Simulation summary

Calculations on SrZnSb2 (Pnma) with DFT-r2SCAN yield a magnetic moment per atom of 0.00 μ_B/atom. With DFT-r2SCAN, we obtain for Al2GeO4(OH)2 (Pna21) a magnetic moment per atom of 0.00 μ_B/atom.